With RPA@r2SCAN, we obtain for Ti2InN MAX phase (remark: doubtful: it includes the strain energy of another functional's geometry) a heat of formation of -1.09 eV per atom. Calculations on orthorhombic Al2 Ni1 Pd6 (space group Fmmm, #69) with OFR2 (remark: doubtful: it includes the strain energy of another functional's geometry) yield a heat of formation of -0.54 eV per atom.